DFT results

formula	system	method	remark	q_Bader(attacked Hf) [e]	Bader charge on the leaving O atom [e]
amorphous Hf2Si2O5N2	reaction Hf-O + HBr → Hf-Br + H-O of one molecule with one Hf-O bond, at one 2.27 Å bond picked as typical, with the attacked Hf bonded to 5 O and 2 N, and the leaving O to 3 Hf at angles of 101° and 106° to the bond, before the molecule comes	r2SCAN+rVV10	a learned potential made the glass	2.56	-1.28